First-principles data

PBE predicts that the (100) surface plane of CuZrSiAs (space group P4/nmm, No. 129) (5.5 Å thick layer) has a surface energy σ of 1.67 J/m^2.
PBEsol predicts that the (001) surface plane of rock-salt InN (space group Fm-3m, No. 225) (14.0 Å thick layer) has a surface energy σ of 0.93 J/m^2.
SevenNet-l3i5 (machine-learned potential) gives the (001) surface plane of Hf3CN2 (space group Immm, No. 71) (4.8 Å thick layer) a surface energy σ of 2.20 J/m^2.
PBEsol predicts that the (10-10) surface plane of α-AlF3 (4.3 Å thick layer) has a surface energy σ of 0.63 J/m^2.